Computed values

With DFT-LDA, we obtain for RbSc5Te7Se (Cm, monoclinic) (remark: doubtful: it includes the strain energy of another functional's geometry) a mixing enthalpy with respect to C2/m RbSc5Te8 and C2/m RbSc5Se8 of -3.592 meV atom⁻¹.